DFT results

According to PW91, tetragonal Sr₂AlNbO₆ (P4/mmm, #123) (-2% biaxial strain in the (100) plane) (remark: doubtful) has a direction-averaged hole mass mh (harmonic mean) of 1.241 m_e.
According to PBE+U, BaSrHf2O6 (I-42m) (remark: doubtful) has a direction-averaged hole mass mh (harmonic mean) of 2.286 m_e.
At the PBE+D3(BJ) level, trigonal LiSbO₂ (P3m1, #156) (at 4 GPa) shows a direction-averaged hole mass mh (harmonic mean) of 0.249 m_e.
According to RPBE, InGaSTe (Pmn21) has a direction-averaged hole mass mh (harmonic mean) of 0.368 m_e.
According to WC, Sc2NBr3 (Ibam) (at 3 GPa) has a direction-averaged hole mass mh (harmonic mean) of 0.535 m_e.
According to LAK, GaAlAsSb (Pm) has a direction-averaged hole mass mh (harmonic mean) of 0.174 m_e.
At the r2SCAN+D3(BJ) level, tetragonal ordered Sr₀.₅Ca₀.₅TiO₃ (I-42m, #121) (remark: doubtful) shows a direction-averaged hole mass mh (harmonic mean) of 1.833 m_e.
According to PBE, a two-dimensional crystal of ordered Bi₂Te₁.₅Se₁.₅ has a direction-averaged hole mass mh (harmonic mean) of 1.379 m_e.
According to PBE, monoclinic ordered Sn₀.₅Ge₀.₅O₂ (C2/m, #12) (remark: doubtful) has a direction-averaged hole mass mh (harmonic mean) of 2.837 m_e.
According to PBEsol+U, tetragonal Ba₂TiPbO₆ (P4mm, #99) (remark: doubtful) has a direction-averaged hole mass mh (harmonic mean) of 1.153 m_e.
According to PBE, orthorhombic ordered In₀.₅Al₀.₅P₀.₅As₀.₅ (Pmm2, #25) has a direction-averaged hole mass mh (harmonic mean) of 0.189 m_e.
According to PBE+D3(BJ), tetragonal Ga₂AlPAs₂ (I-4m2, #119) has a direction-averaged hole mass mh (harmonic mean) of 0.175 m_e.